DFT results

Formula & Space group & System & Functional & Calculated smallest direct gap [eV] \\
\hline
Pb$_{3}$ZrSr$_{4}$O$_{12}$ & P$\bar{1}$ & (010)-plane biaxial strain: +0.8% & r2SCAN+SOC & 1.626 \\